We ran vdW-DF on hexagonal RbAlSi (P63/mmc, #194) and found that its mean atomic volume is 32 Å³ per atom.
When Zr2GeSnO8 (I-4) is calculated with r²SCAN, the enthalpy of formation is -2.8 eV atom⁻¹.